Calculated properties

* a-In–Ga–Zn–O with cation ratio In:Ga:Zn = 1:3:2, O atom (bonded to 1 Ga and 2 Zn at 1.85 to 1.91 Å), defect-free, melt-quenched sample 6: HSE06 on r2SCAN geometries (remark: such values missed their lab check; a learned potential made the glass) ¹⁷O quadrupole coupling constant (C_Q) -3.58 MHz
* amorphous Ga-Zn mixed oxide with a molar Ga-to-Zn ratio of 2:1, O atom (bonded to 3 Ga and 1 Zn; to 2 Ga and 1 Zn without the defect; 3.30 Å from the defect) at interstitial H (charge -1; as H on metal; nearest metals Zn at 1.6 Å, Ga at 1.9 Å, Ga at 2.9 Å, Ga at 2.9 Å and Ga at 3.0 Å): r2SCAN (remark: such values missed their lab check; a learned potential made the glass; usually not the lowest form at this charge) ¹⁷O quadrupole coupling constant (C_Q) -4.04 MHz, quadrupolar asymmetry 0.63
* amorphous In2O3, O atom (bonded to 3 In; 3.30 Å from the defect) at an O vacancy with one H 3.3 Å away (charge -1; as H on metal; the missing O was bonded to 3 In; the metals nearest to the vacant site are In at 1.4 Å, In at 1.9 Å, In at 2.3 Å, In at 3.1 Å and In at 3.8 Å): HSE06 on r2SCAN geometries (remark: such values missed their lab check; a learned potential made the glass; metals trap two of the electrons, and in HSE06 such forms are almost never as stable as charge +1) ¹⁷O quadrupole coupling constant (C_Q) 5.09 MHz
* amorphous In-Zn mixed oxide with a molar In-to-Zn ratio of 5:1, O atom (bonded to 3 In and 1 Zn; 2.74 Å from the defect) at an O vacancy with one H 3.7 Å away (charge -1; as H on metal; the missing O was bonded to 3 In; the metals nearest to the vacant site are In at 1.9 Å, In at 2.0 Å, In at 2.4 Å, In at 2.7 Å and Zn at 4.0 Å): LAK on r2SCAN geometries (remark: such values missed their lab check; a learned potential made the glass; the structure isn't a minimum in HSE06; it may ionize in a larger cell; metals trap two of the electrons, and in HSE06 such forms are almost never as stable as charge +1) ¹⁷O quadrupole coupling constant (C_Q) 2.06 MHz
* amorphous In-Zn oxide (In:Zn = 1:5), O atom (neighbours Zn at 1.89 Å (which has 3 O), Zn at 1.94 Å (4 O), Zn at 1.98 Å (4 O), Zn at 2.00 Å (4 O); 3.04 Å from the defect) at an O vacancy (charge +2; the missing O was bonded to 1 In and 3 Zn; nearest metals Zn at 2.4 Å, Zn at 2.5 Å, Zn at 2.7 Å, Zn at 3.1 Å and In at 3.1 Å): LAK on r2SCAN geometries (remark: such values missed their lab check; a learned potential made the glass; includes a lasting rearrangement of the glass) ¹⁷O quadrupole coupling constant (C_Q) 2.90 MHz, quadrupolar asymmetry 0.68
* amorphous InGaZnO₄ with a low mass density of 5.24 g cm⁻³, O atom (bonded to 3 In; 3.66 Å from the defect) at interstitial H (charge -1; as a hydroxyl; nearest metals Zn at 2.6 Å, In at 2.7 Å, Ga at 3.4 Å, Ga at 3.5 Å and Zn at 3.6 Å): r2SCAN (remark: such values missed their lab check; a learned potential made the glass; metals trap two of the electrons, and in HSE06 such forms are almost never as stable as charge +1; includes a lasting rearrangement of the glass) ¹⁷O quadrupole coupling constant (C_Q) 4.45 MHz, quadrupolar asymmetry 0.62
* a-In–Ga–Zn–O with cation ratio In:Ga:Zn = 1:3:6, O atom (bonded to 1 In and 3 Zn; 2.81 Å from the defect) at an O vacancy with one H 3.6 Å away (charge -1; as H on metal; the missing O was bonded to 4 Zn; the metals nearest to the vacant site are Zn at 1.6 Å, In at 1.6 Å, Zn at 1.9 Å, Zn at 3.3 Å and Zn at 3.5 Å): HSE06 on r2SCAN geometries (remark: such values missed their lab check; a learned potential made the glass; metals trap two of the electrons, and in HSE06 such forms are almost never as stable as charge +1) ¹⁷O quadrupole coupling constant (C_Q) -1.54 MHz
* a-In–Ga–Zn–O with cation ratio In:Ga:Zn = 1:1:4, O atom (bonded to 1 Ga and 2 Zn; 2.70 Å from the defect) at interstitial H (charge -1; as H on metal; nearest metals Zn at 1.6 Å, Zn at 1.7 Å, In at 2.9 Å, In at 2.9 Å and Zn at 3.0 Å): LAK on r2SCAN geometries (remark: such values missed their lab check; a learned potential made the glass; usually not the lowest form at this charge) ¹⁷O quadrupole coupling constant (C_Q) 4.02 MHz
* amorphous In-Ga-Zn oxide (In:Ga:Zn = 1:1:2), O atom (bonded to 2 In and 2 Zn; 2.74 Å from the defect) at an O vacancy holding one H (charge -1; as H on metal; the missing O was bonded to 1 In, 1 Ga and 2 Zn; nearest metals In at 1.6 Å, Ga at 1.6 Å, Zn at 2.5 Å, Ga at 2.9 Å and Zn at 2.9 Å): r2SCAN (remark: such values missed their lab check; a learned potential made the glass; metals trap two of the electrons, and in HSE06 such forms are almost never as stable as charge +1) ¹⁷O quadrupole coupling constant (C_Q) 1.51 MHz, quadrupolar asymmetry 0.67
* Ga₂O₃ in the amorphous state, O atom (neighbours Ga at 1.89 Å (which has 4 O), Ga at 1.91 Å (4 O), Ga at 2.01 Å (5 O); 1.68 Å from the defect) at an O vacancy (charge +2; the missing O was bonded to 3 Ga; nearest metals Ga at 1.6 Å, Ga at 2.0 Å, Ga at 2.1 Å, Ga at 3.6 Å and Ga at 3.6 Å): LAK on r2SCAN geometries (remark: such values missed their lab check; a learned potential made the glass; includes a lasting rearrangement of the glass) ¹⁷O quadrupole coupling constant (C_Q) 6.12 MHz, quadrupolar asymmetry 0.34
* amorphous In-Zn mixed oxide with a molar In-to-Zn ratio of 2:1, O atom (bonded to 2 In and 2 Zn; 2.77 Å from the defect) at interstitial H (charge -1; as H on metal; nearest metals Zn at 1.6 Å, Zn at 1.7 Å, In at 2.9 Å, In at 3.3 Å and Zn at 3.6 Å): HSE06 on r2SCAN geometries (remark: such values missed their lab check; a learned potential made the glass; usually not the lowest form at this charge; includes a lasting rearrangement of the glass) ¹⁷O quadrupole coupling constant (C_Q) -2.01 MHz
* a-In–Ga–Zn–O with cation ratio In:Ga:Zn = 2:3:1, O atom (bonded to 2 Ga and 1 Zn; 2.74 Å from the defect) at an O vacancy holding one H (charge -1; as H on metal; the missing O was bonded to 3 In; nearest metals In at 1.8 Å, In at 2.3 Å, In at 2.5 Å, Zn at 2.9 Å and Ga at 3.0 Å): r2SCAN (remark: such values missed their lab check; a learned potential made the glass; metals trap two of the electrons, and in HSE06 such forms are almost never as stable as charge +1) ¹⁷O quadrupole coupling constant (C_Q) 4.68 MHz, quadrupolar asymmetry 0.50
* a-In–Ga–Zn–O with cation ratio In:Ga:Zn = 1:4:1, O atom (bonded to 3 Ga; 3.96 Å from the defect) at interstitial H (charge +1; as a hydroxyl; nearest metals Zn at 2.5 Å, Ga at 2.6 Å, In at 2.6 Å, Ga at 2.8 Å and Ga at 2.8 Å): LAK on r2SCAN geometries (remark: such values missed their lab check; a learned potential made the glass; includes a lasting rearrangement of the glass) ¹⁷O quadrupole coupling constant (C_Q) 4.78 MHz
* a-In–Ga–Zn–O with cation ratio In:Ga:Zn = 3:2:1, O atom (neighbours Ga at 1.88 Å (which has 3 O), Zn at 1.93 Å (4 O), Zn at 1.95 Å (4 O), In at 2.29 Å (6 O); 2.81 Å from the defect) at an O vacancy holding two H (charge 0; as two H on metals; the missing O was bonded to 1 In and 2 Ga; nearest metals Ga at 2.1 Å, In at 2.1 Å, Ga at 2.4 Å, Ga at 3.2 Å and In at 3.7 Å): r2SCAN (remark: such values missed their lab check; a learned potential made the glass) ¹⁷O quadrupole coupling constant (C_Q) -1.18 MHz, quadrupolar asymmetry 0.35
* amorphous In-Ga-Zn oxide (In:Ga:Zn = 1:2:1), O atom (bonded to 1 In and 3 Ga; 2.64 Å from the defect) at interstitial H (charge +1; as a hydroxyl; nearest metals Ga at 2.3 Å, In at 2.6 Å, Ga at 2.8 Å, Ga at 2.8 Å and Ga at 2.9 Å): LAK on r2SCAN geometries (remark: such values missed their lab check; a learned potential made the glass) ¹⁷O quadrupole coupling constant (C_Q) 1.94 MHz
* amorphous In-Zn mixed oxide with a molar In-to-Zn ratio of 1:1, O atom (bonded to 4 In; 3.83 Å from the defect) at an O vacancy holding one H (charge +1; as H on metal; the missing O was bonded to 2 In and 2 Zn; nearest metals Zn at 1.9 Å, In at 2.1 Å, In at 2.2 Å, Zn at 2.3 Å and Zn at 3.0 Å): r2SCAN (remark: such values missed their lab check; a learned potential made the glass) ¹⁷O quadrupole coupling constant (C_Q) 2.05 MHz, quadrupolar asymmetry 0.73
* a-In–Ga–Zn–O with cation ratio In:Ga:Zn = 2:1:2, O atom (bonded to 2 In and 1 Zn; 3.94 Å from the defect) at interstitial H (charge -1; as H on metal; nearest metals Zn at 1.7 Å, Ga at 2.0 Å, Zn at 2.0 Å, Ga at 3.1 Å and Zn at 3.2 Å): r2SCAN (remark: such values missed their lab check; a learned potential made the glass; usually not the lowest form at this charge) ¹⁷O quadrupole coupling constant (C_Q) 5.46 MHz, quadrupolar asymmetry 0.81
* amorphous Ga-Zn mixed oxide with a molar Ga-to-Zn ratio of 1:5, O atom (bonded to 1 Ga and 3 Zn; 3.23 Å from the defect) at an O vacancy holding two H (charge 0; as two H on metals; the missing O was bonded to 1 Ga and 3 Zn; nearest metals Ga at 1.8 Å, Zn at 2.0 Å, Zn at 2.7 Å, Zn at 2.8 Å and Zn at 3.1 Å): LAK on r2SCAN geometries (remark: such values missed their lab check; a learned potential made the glass) ¹⁷O quadrupole coupling constant (C_Q) 3.36 MHz
* a-In–Ga–Zn–O with cation ratio In:Ga:Zn = 3:1:2, O atom (bonded to 4 In; 2.78 Å from the defect) at an O vacancy holding two H (charge +2; as one H on metal and a hydroxyl; the missing O was bonded to 4 In; nearest metals In at 2.1 Å, In at 2.3 Å, In at 2.3 Å, In at 2.6 Å and Ga at 3.5 Å): HSE06 on r2SCAN geometries (remark: such values missed their lab check; a learned potential made the glass) ¹⁷O quadrupole coupling constant (C_Q) 1.30 MHz
* a-In–Ga–Zn–O with cation ratio In:Ga:Zn = 3:1:1, O atom (bonded to 1 In, 1 Ga and 2 Zn; 3.91 Å from the defect) at an O vacancy holding one H (charge -1; as H on metal; the missing O was bonded to 2 In and 1 Ga; nearest metals In at 2.0 Å, Ga at 2.2 Å, In at 2.3 Å, In at 3.4 Å and Ga at 3.6 Å): HSE06 on r2SCAN geometries (remark: such values missed their lab check; a learned potential made the glass; metals trap two of the electrons, and in HSE06 such forms are almost never as stable as charge +1) ¹⁷O quadrupole coupling constant (C_Q) -2.13 MHz
* amorphous In-Ga mixed oxide with a molar In-to-Ga ratio of 1:5, O atom (bonded to 3 Ga; 3.54 Å from the defect) at an O vacancy (charge +2; the missing O was bonded to 4 Ga; nearest metals Ga at 2.2 Å, Ga at 2.3 Å, Ga at 3.1 Å, Ga at 3.1 Å and Ga at 3.1 Å): LAK on r2SCAN geometries (remark: such values missed their lab check; a learned potential made the glass; includes a lasting rearrangement of the glass) ¹⁷O quadrupole coupling constant (C_Q) 3.07 MHz
* amorphous In-Ga oxide (In:Ga = 1:2), O atom (bonded to 1 In and 2 Ga; 3.38 Å from the defect) at an O vacancy (charge 0; the missing O was bonded to 1 In and 2 Ga; nearest metals In at 1.6 Å, Ga at 1.7 Å, Ga at 2.4 Å, Ga at 3.2 Å and Ga at 3.7 Å): HSE06 on r2SCAN geometries (remark: such values missed their lab check; a learned potential made the glass) ¹⁷O quadrupole coupling constant (C_Q) 5.14 MHz
* a-In–Ga–Zn–O with cation ratio In:Ga:Zn = 10:1:1, O atom (bonded to 3 In; 1.93 Å from the defect) at an O vacancy holding two H (charge +2; as one H on metal and a hydroxyl; the missing O was bonded to 3 In and 1 Ga; nearest metals Ga at 1.8 Å, In at 2.2 Å, In at 2.5 Å, In at 2.8 Å and In at 3.6 Å): LAK on r2SCAN geometries (remark: such values missed their lab check; a learned potential made the glass; includes a lasting rearrangement of the glass; the sign means little, as η is near 1) ¹⁷O quadrupole coupling constant (C_Q) -4.17 MHz
* amorphous Ga-Zn mixed oxide with a molar Ga-to-Zn ratio of 1:2, O atom (bonded to 4 Zn; 3.81 Å from the defect) at an O vacancy holding two H (charge +2; as one H on metal and a hydroxyl; the missing O was bonded to 4 Zn; nearest metals Zn at 1.8 Å, Zn at 1.9 Å, Zn at 2.1 Å, Zn at 2.4 Å and Zn at 3.4 Å): LAK on r2SCAN geometries (remark: such values missed their lab check; a learned potential made the glass) ¹⁷O quadrupole coupling constant (C_Q) -1.25 MHz
* amorphous Ga-Zn mixed oxide with a molar Ga-to-Zn ratio of 1:1, O atom (bonded to 2 Ga and 1 Zn at 1.82 to 1.91 Å), defect-free, melt-quenched sample 5: r2SCAN (remark: such values missed their lab check; a learned potential made the glass) ¹⁷O quadrupole coupling constant (C_Q) 5.10 MHz, quadrupolar asymmetry 0.27
* a-In–Ga–Zn–O with cation ratio In:Ga:Zn = 2:1:1, O atom (neighbours Ga at 1.88 Å (which has 3 O), In at 2.10 Å (5 O), In at 2.15 Å (5 O); 3.01 Å from the defect) at an O vacancy with one H 2.3 Å away (charge -1; as H on metal; the missing O was bonded to 1 In and 2 Ga; the metals nearest to the vacant site are Ga at 1.7 Å, In at 1.7 Å, Ga at 2.2 Å, Zn at 3.2 Å and In at 3.2 Å): LAK on r2SCAN geometries (remark: such values missed their lab check; a learned potential made the glass; it may ionize in a larger cell; metals trap two of the electrons, and in HSE06 such forms are almost never as stable as charge +1) ¹⁷O quadrupole coupling constant (C_Q) 4.07 MHz, quadrupolar asymmetry 0.46
* amorphous In-Ga mixed oxide with a molar In-to-Ga ratio of 2:1, O atom (bonded to 2 In and 1 Ga; 4.00 Å from the defect) at interstitial H (charge -1; as H on metal; nearest metals In at 1.8 Å, In at 2.0 Å, Ga at 2.7 Å, In at 3.5 Å and In at 3.6 Å): LAK on r2SCAN geometries (remark: such values missed their lab check; a learned potential made the glass; usually not the lowest form at this charge; includes a lasting rearrangement of the glass) ¹⁷O quadrupole coupling constant (C_Q) 5.13 MHz
* amorphous In-Zn mixed oxide with a molar In-to-Zn ratio of 1:3, O atom (bonded to 4 Zn; 3.08 Å from the defect) at an O vacancy with one H 2.2 Å away (charge -1; as H on metal; the missing O was bonded to 1 In and 3 Zn; the metals nearest to the vacant site are Zn at 1.6 Å, In at 1.9 Å, Zn at 2.1 Å, Zn at 2.2 Å and Zn at 3.2 Å): r2SCAN (remark: such values missed their lab check; a learned potential made the glass; the structure isn't a minimum in HSE06; it may ionize in a larger cell; metals trap two of the electrons, and in HSE06 such forms are almost never as stable as charge +1) ¹⁷O quadrupole coupling constant (C_Q) 3.20 MHz, quadrupolar asymmetry 0.54
* a-In–Ga–Zn–O with cation ratio In:Ga:Zn = 2:1:3, O atom (bonded to 1 In and 3 Zn at 1.97 to 2.28 Å), defect-free, melt-quenched sample 5: r2SCAN (remark: such values missed their lab check; a learned potential made the glass) ¹⁷O quadrupole coupling constant (C_Q) -1.27 MHz, quadrupolar asymmetry 0.13
* amorphous In-Ga mixed oxide with a molar In-to-Ga ratio of 3:1, O atom (bonded to 3 In and 1 Ga; 2.44 Å from the defect) at interstitial H (charge -1; as H on metal; nearest metals In at 1.9 Å, In at 1.9 Å, In at 2.4 Å, In at 3.1 Å and In at 3.2 Å): HSE06 on r2SCAN geometries (remark: such values missed their lab check; a learned potential made the glass; usually not the lowest form at this charge) ¹⁷O quadrupole coupling constant (C_Q) -3.78 MHz
* amorphous In-Zn oxide (In:Zn = 1:2), O atom (bonded to 2 In and 2 Zn; 3.88 Å from the defect) at interstitial H (charge -1; as H on metal; nearest metals Zn at 1.6 Å, In at 2.2 Å, Zn at 2.4 Å, Zn at 3.1 Å and In at 3.3 Å): LAK on r2SCAN geometries (remark: such values missed their lab check; a learned potential made the glass; usually not the lowest form at this charge) ¹⁷O quadrupole coupling constant (C_Q) -1.19 MHz
* amorphous In-Ga oxide (In:Ga = 1:1), O atom (bonded to 2 In and 1 Ga; 1.60 Å from the defect) at interstitial H (charge -1; as a hydroxyl; nearest metals Ga at 2.3 Å, Ga at 2.5 Å, In at 2.5 Å, In at 3.2 Å and In at 3.2 Å): HSE06 on r2SCAN geometries (remark: such values missed their lab check; a learned potential made the glass; metals trap two of the electrons, and in HSE06 such forms are almost never as stable as charge +1; includes a lasting rearrangement of the glass; the sign means little, as η is near 1) ¹⁷O quadrupole coupling constant (C_Q) 2.96 MHz